Simulation summary

Calculations on WMoN₄H₄ (P6̄m2) with r2SCAN+rVV10 yield a shear modulus G of 77 GPa and a modulus of elasticity in tension of 183 GPa.
Calculations on ZrPt₅Si (P4/mmm) with r²SCAN yield a shear modulus G of 88 GPa and a modulus of elasticity in tension of 235 GPa.